tetragonal FeNi₉Si₂ (P4/mmm) by r²SCAN -> absorption cross section per unit volume of a small sphere in water from 400 to 700 nm 14 μm²/μm³, absorption cross section per unit volume of a small sphere in water from 700 to 1350 nm 2.7 μm²/μm³
rhombohedral Bi₂GeSe₄ (R-3m) by r²SCAN+rVV10 -> second-order elastic constant C11 93.0 GPa, second-order elastic constant C12 24.2 GPa, second-order elastic constant C13 22.0 GPa, second-order elastic constant C33 44.1 GPa, second-order elastic constant C44 22.5 GPa, second-order elastic constant C14 10.5 GPa